crystal  system  theory  bond distance between the zirconium centre and the carboxyl O donor atom [Å]  shortest Zr–OH bond length [Å]  longest Zr–O(hydroxide) bond length [Å]  shortest Zr–Ow bond distance [Å]  greatest zirconium–oxygen bond length to an aqua ligand [Å]
aqueous [Zr(C2H3O2)(OH)2(H2O)5]⁺  dodecahedral, singlet, ligand bound by 1 carboxyl O; ligand, in any protonation state: acetate  B3LYP-D4/C-PCM with no outer waters  2.191  2.014  2.028  2.318  2.410